| Crystal | Space group | System | Theory | Lattice thermal conductivity [W/(m K)] | Isotopically pure lattice thermal conductivity [W/(m K)] | Lattice thermal conductivity in 100 nm grains [W/(m K)] | Lattice thermal diffusivity [mm²/s] | Isochoric heat capacity [MJ/(m³ K)] | Heat capacity weighted anharmonic linewidth percent of frequency |
|---|---|---|---|---|---|---|---|---|---|
| V2O5 | C2/m, #12 | temperature: 600 K | r2SCAN+rVV10 | 3.9 | 3.9 | 3.3 | 1.3 | 3.00 | 5.7 |